DFT results

[r2SCAN+rVV10] a free-standing (110) film of 8 cation layers cut from monoclinic (P21/c) Hf0.5Zr0.5O2, Hf and Zr in alternate planes, with 1 H2O taken up on each face per 38 Å² cell (remark: not checked against measurements; sensitive to the arrangement of H): spacing between cation layers 7 and 8 (counted from the face with the higher vacuum level) = 1.347 Å